Computed values

compound & symmetry & case & theory & remark & result \\
\hline
Ba2Ag6In & P-3m1 & - & r²SCAN & doubtful & elastic stiffness constant C33 67.61 GPa \\
Co2Pt2Ni5(001) & #12 & 10.8 Å film & r2SCAN+rVV10 & doubtful: it includes the strain energy of another functional's geometry & E_surf 2.57 J/m² \\
AuGa & P63/mmc & (10-10) surface, 10.0 Å film & PBEsol & - & vacuum work function 4.28 eV \\
Zn7Se6Te & #44 & neutral vacancy on the Zn sublattice (site 4 of 4), 28-atom cell & TM & - & calculated widest DOS gap near the Fermi level EF 1.468 eV; calculated energy gap between occupied and unoccupied states 0.000 eV \\
Na3ScBr6(0001) & #163 & 6.5 Å film & CHGNet 0.3.0 (machine-learned potential) & - & E_surf 0.10 J/m² \\
Pd5AuIn2 & #139 & neutral vacancy on the Pd sublattice (next to 4 In and 8 Pd), 32-atom cell & PBEsol & doubtful & DOS near EF (about ±0.4 eV) 0.483 states/eV per atom \\
TiCo3 & #194 & - & PET-OMat-S (machine-learned potential) & - & enthalpy of formation -0.26 eV atom⁻¹ \\
MoIr3 & P63/mmc & (10-10) surface, 14.2 Å film & r²SCAN & - & vacuum work function 4.93 eV \\
Ta5Nb2C7 & #166 & - & PBEsol+DMFT & - & largest local d moment surviving at long times in the paramagnet 0.044 Bohr magnetons; maximum equal-time d-shell moment 1.656 Bohr magnetons \\
TiRh3 & P63/mmc & Ru substituting for Rh, 1 in 18 & r2SCAN+rVV10 & - & energy of substitution 0.58 eV \\
RuAsP & #10 & S incorporated on the P sublattice, 25% S & HSE06 & - & calculated energy gap between occupied and unoccupied states 0.000 eV \\
Sr4HfO6 & #167 & neutral interstitial H, 44-atom cell & r2SCAN+D3(BJ) & doubtful & net magnetic moment of the simulation cell (spin only) 0.987 Bohr magnetons \\
Al2NP & #31 & neutral P antisite on the Al site (4-fold site), 32-atom cell, from the pure elements & PBEsol & - & energy of formation 1.77 eV \\
ordered Ba0.5Sr1.5Zn(110) & #99 & 5.5 Å film & HISS & - & calculated bandgap 0.00 eV \\
HgGaTeI & - & Ge incorporated on the Ga sublattice in a sheet, 1 in 9 & r2SCAN+rVV10 & doubtful: the moment doesn't fit the electron count, so bands are partly filled on this k-mesh & net magnetic moment of the simulation cell (spin only) 0.500 Bohr magnetons; highest spin moment of any atom 0.059 Bohr magnetons \\
FePt2 & I41/amd & (001) surface, 5.7 Å film & LDA & - & vacuum work function 5.23 eV \\